Calculated properties

gaseous CH2Br, name: bromomethyl radical | ωB97M-V//ωB97X-D3(BJ) (remark: not checked against measurements) | vertical ionization energy 8.66 eV | vertical electron affinity 0.21 eV | adiabatic electron affinity 0.90 eV | anion vertical detachment energy 1.85 eV
gaseous ZnMe(O2CH), name: (formato)(methyl)zinc | CCSD(T)//ωB97X-D3(BJ) (remark: not checked against measurements) | vertical ionization energy 10.52 eV | adiabatic ionization energy 9.82 eV | adiabatic electron affinity 0.04 eV | anion vertical detachment energy 1.19 eV
gaseous Sn(SH)3, name: tris(sulfanyl)tin | B2GP-PLYP-D3(BJ)//ωB97X-D3(BJ) (remark: not checked against measurements) | vertical ionization energy 7.98 eV | adiabatic ionization energy 7.18 eV | vertical electron affinity 2.39 eV | adiabatic electron affinity 3.14 eV | anion vertical detachment energy 3.64 eV
gaseous HfEt(NMe2)2, name: bis(dimethylamido)(ethyl)hafnium | r2SCAN-D4//ωB97X-D3(BJ) (remark: not checked against measurements) | vertical ionization energy 5.81 eV | adiabatic ionization energy (the cation is rearranged) 5.33 eV | vertical electron affinity 0.09 eV